DFT results

| Formula | Symmetry | System | Theory | Result |
|---|---|---|---|---|
| La₃N₅Sc₂ | #12 | pressure: 1.5 GPa | PBEsol | length of lattice vector a 11.75 Å; unit-cell edge length b 3.454 Å; c lattice constant 8.566 Å; crystallographic density Dx 6.330 g/cm3; avg. NN distance rNN 2.334 Å; shortest bond length from Sc to its first coordination sphere 2.213 Å |
| ordered Zr₀.₂₅Ti₀.₇₅O₂ | #10 | -3% biaxial strain parallel to (100) | PBE | length of lattice vector a 4.870 Å; unit-cell edge length b 2.964 Å; c lattice constant 9.133 Å; crystallographic density Dx 4.569 g/cm3; avg. NN distance rNN 1.970 Å; shortest bond length from O to its first coordination sphere 1.952 Å |